First-principles data

Q: What does r2SCAN+U give for Na₂CaPuBr₈ [P2/m]?
A: The mean Bader charge (Na) is 0.88 e, the mean Bader charge (Ca) is 1.58 e, the mean Bader charge (Pu) is 2.13 e and the mean Bader charge (Br) is -0.68 e.

Task: estimate the r2SCAN meta-GGA result for YHf₂Zn₆ [P6/mmm].
Answer: mean Bader charge (Y) 1.56 e, mean Bader charge (Hf) 1.36 e and mean Bader charge (Zn) -0.71 e

Task: estimate the r2SCAN meta-GGA result for TiMnNiGa [F4̄3m].
Answer: electrons per atom (filled shells, Ti 3d) 3.0, band centre from the Fermi level (filled shells, Ti 3d) -2.22 eV, electrons per atom (filled shells, Mn 3d) 5.8, band centre from the Fermi level (filled shells, Mn 3d) -2.51 eV, electrons per atom (filled shells, Ni 3d) 8.8 and band centre from the Fermi level (filled shells, Ni 3d) -2.54 eV

Q: What does r2SCAN meta-GGA give for Mg₂Zn₁₇ [R3̄m]?
A: The resistivity times mean free path along worst axis is 13.1 ×10⁻¹⁶ Ω m².

Task: estimate the r2SCAN + SOC result for AgP₁₀ [P1̄].
Answer: valence spin splitting 0.00 meV, valence spin splitting coefficient α 0.00 eV Å, conduction spin splitting 0.00 meV and conduction spin splitting coefficient α 0.00 eV Å

Task: estimate the r2SCAN meta-GGA result for the Mössbauer signal from 193Ir nuclei in Mg₂IrZn [Pmmn].
Answer: isomer shift against Ir metal (Ir) 0.54 mm/s

Q: What does r2SCAN meta-GGA give for ScAl₂Ge₂ [P3̄m1]?
A: The resistivity times mean free path along worst axis is 111 ×10⁻¹⁶ Ω m².

Task: estimate the r2SCAN meta-GGA result for BaPd₃Sb₂ [C2/m].
Answer: reflectance (450 nm) 38 %, reflectance (550 nm) 40 %, reflectance (633 nm) 45 % and reflectance (650 nm) 48 %

Q: What does r2SCAN shifted to the HSE06 gap give for Y2S3 [P21/m]?
A: The refractive index at long wavelengths is 2.48, the electronic permittivity is 6.13, the refractive index at 589 nm is 2.64, the birefringence at long wavelengths is 0.027, the birefringence at 589 nm is 0.035 and the onset of direct absorption at 1 per μm is 2.61 eV.

Task: estimate the r2SCAN meta-GGA result for La₃PdSn₃Ge₂ [P6̄2m].
Answer: interband ε2 (0.5 eV) 101, interband ε2 (0.75 eV) 44, interband ε2 (1 eV) 25, interband ε2 (1.25 eV) 23, interband ε2 (1.5 eV) 28 and interband ε2 (2 eV) 22

Task: estimate the r2SCAN+U result for Li5Fe3O2F10 [P1].
Answer: hole mass (at 7° from a) 1.5 m_e and hole mass (at 20° from the normal to the ac plane) 5.5 m_e

Q: What does r2SCAN meta-GGA give for Ba₃CaF₈ [I4/mmm]?
A: The mean Bader charge (Ba) is 1.71 e, the mean Bader charge (Ca) is 1.72 e and the mean Bader charge (F) is -0.86 e.

Task: estimate the r2SCAN + SOC result for SrCa₂SnTe₄ [P2/m].
Answer: valence spin splitting 0.00 meV, valence spin splitting coefficient α 0.00 eV Å, conduction spin splitting 0.00 meV and conduction spin splitting coefficient α 0.00 eV Å

Q: What does r2SCAN meta-GGA give for V₅Pt₄Ga [P4/mmm]?
A: The elastic constant (C11) is 428 GPa, the elastic constant (C12) is 26.3 GPa, the elastic constant (C13) is 129 GPa, the elastic constant (C33) is 348 GPa, the elastic constant (C44) is 151 GPa and the elastic constant (C66) is 55.8 GPa.

Task: estimate the HSE06 hybrid DFT result for Fr₂InBr₅ [I4mm].
Answer: calculated least direct gap 3.68 eV, calculated band gap with spin-orbit coupling 3.59 eV and calculated least direct gap with spin-orbit coupling 3.59 eV

Q: What does r2SCAN meta-GGA give for Gd₄MgRh [F4̄3m]?
A: The magnetisation is 0.26 T and the spin polarisation at Fermi level is 2 %.

Task: estimate the r2SCAN meta-GGA result for NbAu2 [I4/mmm].
Answer: nearest neighbours (Nb–Au) 2.87 Å

Q: What does r2SCAN meta-GGA give for La₄PtO₇ [C2/m]?
A: The elastic constant (C11) is 248 GPa, the elastic constant (C12) is 115 GPa, the elastic constant (C13) is 90.2 GPa, the elastic constant (C22) is 291 GPa, the elastic constant (C23) is 64.1 GPa and the elastic constant (C33) is 147 GPa.

Q: What does r2SCAN meta-GGA give for CaCu₃Ga₂Ru₂O₁₂ [Pn3̄]?
A: The magnetisation is 0.18 T.

Task: estimate the r2SCAN+rVV10 result for Rb2SiS4 [C2/m].
Answer: mean Bader charge (Rb) 0.84 e, mean Bader charge (Si) 2.68 e and mean Bader charge (S) -1.09 e

Task: estimate the r2SCAN meta-GGA result for Ag₂Sc₂GeO₆ [C2/m].
Answer: hole mass (at 7° from [10−1]) 1.1 m_e, hole mass (along b) 1.8 m_e and hole mass (at 3° from [101]) 2.3 m_e

Q: What does r2SCAN meta-GGA give for FeRh5Zn2 [I4/mmm]?
A: The mean Bader basin volume (Fe) is 9.9 Å³, the mean Bader basin volume (Rh) is 15.2 Å³ and the mean Bader basin volume (Zn) is 10.8 Å³.

Task: estimate the r2SCAN meta-GGA result for Ba₂MgAg₃Zn₄ [P4̄m2].
Answer: absorption of a small sphere in water (400 to 700 nm) 25 μm²/μm³ and absorption of a small sphere in water (700 to 1350 nm) 3.5 μm²/μm³

Q: What does r2SCAN+rVV10 give for Ba₄RhNBr₂ [P2/m]?
A: The volume is 31.4 Å³ per atom.